Relaxed structures from a DFT study of B on Ga's site next to a vacancy of Ga in GaAs (F-43m)

They can include metastable forms, forms that only their symmetry keeps from distorting, and reference structures, such as a clean host or a free molecule. Many lattices were held, and may come from another functional. Learned potentials proposed many of the starting structures, and made any amorphous part.

A supercell with the defect (32 As, 1 B and 30 Ga atoms, charge -1, net moment 2 μB), relaxed in r2SCAN:
63
Lattice="0 0 -11.3358 11.3362 0 0 0 -11.3362 0" pbc="T T T"
Ga 2.786 -8.534 -11.317
Ga 8.533 -2.786 -11.32
As 1.573 -4.091 -10.073
As 4.09 -1.573 -10.073
As 1.309 -10.006 -10.025
As 10.006 -1.31 -10.028
As 7.068 -9.942 -9.933
As 4.244 -7.094 -9.908
As 9.942 -7.068 -9.933
As 7.095 -4.242 -9.909
Ga 2.829 -5.614 -8.553
Ga 0.014 -2.766 -8.609
Ga 5.615 -2.829 -8.554
Ga 2.767 -0.014 -8.609
Ga 0.014 -8.534 -8.547
Ga 5.665 -8.522 -8.504
Ga 8.522 -5.665 -8.504
Ga 8.535 -0.014 -8.548
As 4.224 -9.955 -7.116
As 9.919 -9.92 -7.084
As 1.423 -7.069 -7.113
As 7.086 -7.086 -7.083
As 4.249 -4.248 -7.075
As 9.955 -4.224 -7.116
As 1.408 -1.409 -7.1
As 7.069 -1.423 -7.113
Ga 5.669 -11.318 -5.67
Ga 2.82 -8.515 -5.655
Ga 8.501 -8.5 -5.658
Ga 5.666 -5.667 -5.655
Ga 11.319 -5.669 -5.671
Ga 2.817 -2.818 -5.674
Ga 8.514 -2.82 -5.655
Ga 0.003 -0.003 -5.652
As 1.407 -9.945 -4.189
As 7.1 -9.93 -4.232
As 4.24 -7.066 -4.215
As 9.931 -7.101 -4.232
As 1.415 -4.242 -4.242
As 7.065 -4.241 -4.215
As 4.243 -1.415 -4.242
As 9.944 -1.407 -4.189
Ga 5.677 -8.496 -2.829
Ga 8.495 -5.679 -2.83
Ga 2.813 -5.624 -2.774
Ga 5.624 -2.813 -2.774
Ga 8.584 -11.241 -2.745
Ga 11.242 -8.584 -2.745
Ga 0.055 -2.817 -2.733
Ga 2.815 -0.057 -2.732
As 4.252 -9.911 -1.402
As 1.4 -7.104 -1.422
As 7.074 -7.075 -1.392
As 9.91 -4.253 -1.403
As 7.104 -1.399 -1.423
As 4.118 -4.118 -1.263
As 10.101 -10.101 -1.193
As 1.609 -1.611 -1.183
Ga 8.564 -8.565 -0.071
Ga 0.06 -5.621 -0.003
Ga 5.634 -5.633 -0.003
B 2.868 -2.868 -0.003
Ga 5.621 -0.06 -0.003

A supercell with the defect (32 As, 1 B and 30 Ga atoms, charge -1, net moment 2 μB), relaxed in HSE06:
63
Lattice="0 0 -11.3358 11.3362 0 0 0 -11.3362 0" pbc="T T T"
Ga 2.78 -8.536 -11.324
B 2.875 -2.876 -11.328
Ga 8.537 -2.78 -11.325
As 1.579 -4.088 -10.077
As 4.087 -1.58 -10.077
As 1.306 -10.015 -10.023
As 10.018 -1.305 -10.025
As 7.065 -9.938 -9.935
As 4.239 -7.098 -9.91
As 9.938 -7.066 -9.935
As 7.099 -4.238 -9.911
Ga 2.83 -5.617 -8.553
Ga 0.023 -2.771 -8.605
Ga 5.617 -2.83 -8.554
Ga 2.77 -0.023 -8.604
Ga 0.006 -8.536 -8.547
Ga 5.665 -8.522 -8.502
Ga 8.521 -5.664 -8.502
Ga 8.537 -0.006 -8.548
As 4.223 -9.956 -7.116
As 9.918 -9.918 -7.081
As 1.422 -7.073 -7.118
As 7.085 -7.084 -7.084
As 4.25 -4.25 -7.079
As 9.955 -4.223 -7.117
As 1.41 -1.411 -7.095
As 7.072 -1.422 -7.118
Ga 5.671 -11.322 -5.671
Ga 2.82 -8.516 -5.654
Ga 8.499 -8.499 -5.657
Ga 5.666 -5.666 -5.656
Ga 11.321 -5.67 -5.672
Ga 2.822 -2.822 -5.672
Ga 8.515 -2.82 -5.655
Ga 0.003 -0.003 -5.65
As 1.404 -9.942 -4.189
As 7.099 -9.928 -4.232
As 4.237 -7.062 -4.218
As 9.929 -7.098 -4.233
As 1.415 -4.241 -4.241
As 7.062 -4.237 -4.217
As 4.241 -1.414 -4.24
As 9.942 -1.404 -4.189
Ga 5.675 -8.494 -2.832
Ga 8.493 -5.676 -2.832
Ga 2.812 -5.624 -2.771
Ga 5.623 -2.812 -2.771
Ga 8.586 -11.236 -2.741
Ga 11.236 -8.586 -2.742
Ga 0.048 -2.82 -2.735
Ga 2.818 -0.049 -2.733
As 4.252 -9.908 -1.402
As 1.395 -7.103 -1.424
As 7.071 -7.071 -1.396
As 9.908 -4.254 -1.403
As 7.103 -1.394 -1.424
As 4.113 -4.113 -1.259
As 10.102 -10.102 -1.186
As 1.626 -1.628 -1.187
Ga 8.561 -8.562 -0.073
Ga 0.059 -5.62 -0.002
Ga 5.632 -5.632 -0.001
Ga 5.619 -0.059 -0.001

A supercell with the defect (32 As, 1 B and 30 Ga atoms, charge -1, net moment 2 μB), relaxed in PBEsol:
63
Lattice="0 0 -11.3358 11.3362 0 0 0 -11.3362 0" pbc="T T T"
Ga 2.779 -8.539 -11.302
Ga 8.539 -2.781 -11.303
As 1.251 -10.031 -10.086
As 1.572 -4.075 -10.081
As 4.074 -1.57 -10.082
As 10.033 -1.252 -10.087
As 7.067 -9.944 -9.93
As 4.244 -7.092 -9.907
As 9.945 -7.065 -9.929
As 7.092 -4.243 -9.908
Ga 2.742 -11.328 -8.635
Ga 0.025 -8.542 -8.556
Ga 2.821 -5.609 -8.56
Ga 5.608 -2.82 -8.561
Ga 11.328 -2.743 -8.635
Ga 8.544 -0.024 -8.557
Ga 5.664 -8.518 -8.5
Ga 8.517 -5.664 -8.5
As 4.216 -9.956 -7.122
As 9.92 -9.92 -7.087
As 1.424 -7.069 -7.115
As 7.089 -7.089 -7.074
As 4.248 -4.248 -7.081
As 9.957 -4.216 -7.122
As 1.401 -1.402 -7.115
As 7.07 -1.423 -7.117
Ga 5.671 -11.315 -5.673
Ga 2.821 -8.513 -5.654
Ga 5.663 -5.664 -5.656
Ga 11.315 -5.67 -5.672
Ga 2.811 -2.811 -5.685
Ga 8.513 -2.821 -5.654
Ga 0.003 -0.003 -5.654
Ga 8.505 -8.505 -5.649
As 1.412 -9.952 -4.183
As 7.113 -9.943 -4.218
As 4.244 -7.067 -4.21
As 9.943 -7.114 -4.218
As 1.415 -4.242 -4.247
As 7.067 -4.243 -4.21
As 4.243 -1.415 -4.248
As 9.952 -1.411 -4.183
Ga 5.682 -8.502 -2.827
Ga 8.5 -5.684 -2.827
Ga 2.812 -5.62 -2.775
Ga 5.619 -2.813 -2.775
Ga 8.605 -11.248 -2.723
Ga 11.248 -8.606 -2.723
Ga 0.075 -2.809 -2.722
Ga 2.809 -0.076 -2.721
As 4.246 -9.91 -1.402
As 1.402 -7.107 -1.418
As 7.086 -7.087 -1.384
As 9.909 -4.247 -1.403
As 7.107 -1.402 -1.418
As 4.108 -4.108 -1.26
As 10.154 -10.154 -1.128
As 1.582 -1.583 -1.14
Ga 8.581 -8.58 -0.062
Ga 0.061 -5.615 -0.005
Ga 5.632 -5.632 -0.011
B 2.864 -2.863 -0.008
Ga 5.615 -0.06 -0.005

A supercell with the defect (32 As, 1 B and 30 Ga atoms, charge -1, net moment 2 μB), relaxed in RPBE:
63
Lattice="0 0 -11.3358 11.3362 0 0 0 -11.3362 0" pbc="T T T"
Ga 2.772 -8.546 -11.299
Ga 8.546 -2.773 -11.302
As 1.227 -10.059 -10.113
As 1.573 -4.071 -10.081
As 4.071 -1.573 -10.08
As 10.06 -1.228 -10.114
As 7.07 -9.948 -9.933
As 4.24 -7.095 -9.909
As 9.948 -7.069 -9.932
As 7.096 -4.239 -9.911
Ga 2.736 -11.325 -8.643
Ga 0.03 -8.552 -8.564
Ga 2.818 -5.607 -8.56
Ga 5.608 -2.818 -8.561
Ga 11.325 -2.737 -8.643
Ga 8.553 -0.029 -8.565
Ga 5.665 -8.52 -8.503
Ga 8.519 -5.665 -8.504
As 4.212 -9.958 -7.126
As 9.92 -9.92 -7.088
As 1.424 -7.074 -7.119
As 7.087 -7.086 -7.079
As 4.246 -4.245 -7.078
As 9.958 -4.212 -7.127
As 1.402 -1.402 -7.116
As 7.075 -1.424 -7.121
Ga 5.67 -11.317 -5.674
Ga 2.821 -8.513 -5.653
Ga 8.502 -8.503 -5.654
Ga 5.662 -5.662 -5.658
Ga 11.316 -5.67 -5.674
Ga 2.809 -2.809 -5.681
Ga 8.513 -2.821 -5.653
Ga 0.003 -0.003 -5.654
As 1.412 -9.952 -4.181
As 7.116 -9.944 -4.217
As 4.242 -7.065 -4.209
As 9.944 -7.116 -4.217
As 1.411 -4.237 -4.241
As 7.064 -4.241 -4.21
As 4.237 -1.41 -4.241
As 9.952 -1.412 -4.181
Ga 5.683 -8.5 -2.828
Ga 8.499 -5.684 -2.829
Ga 2.813 -5.617 -2.774
Ga 5.616 -2.813 -2.774
Ga 8.614 -11.242 -2.717
Ga 11.242 -8.614 -2.717
Ga 0.078 -2.796 -2.709
Ga 2.795 -0.077 -2.709
As 4.246 -9.908 -1.402
As 1.402 -7.109 -1.42
As 7.093 -7.093 -1.38
As 9.908 -4.247 -1.403
As 7.108 -1.401 -1.421
As 4.101 -4.101 -1.255
As 10.187 -10.187 -1.107
As 1.558 -1.56 -1.102
Ga 8.596 -8.596 -0.068
Ga 0.062 -5.614 -0.003
Ga 5.631 -5.632 -0.013
B 2.857 -2.857 -0.003
Ga 5.613 -0.063 -0.003
